First-principles data

SrCuSbTe3 [P21/m]
functional: r²SCAN+rVV10
calculated Eg (direct): 0.64 eV
calculated E_gap with SO coupling: 0.44 eV

Y3MgAl2 [No. 123]
functional: r²SCAN
volume-normalised absorption cross-section of a small spherical particle in water over 400–700 nm: 15 μm²/μm³
volume-normalised absorption cross-section of a small spherical particle in water over 700–1350 nm: 3.3 μm²/μm³

YCu3P2 [C2/m]
functional: r²SCAN
cell volume per atom: 15.6 Å^3/atom

Mn5Ru3 [No. 65]
functional: r²SCAN
mean Bader charge on manganese atoms: 0.47 e
mean Bader charge on ruthenium atoms: -0.78 e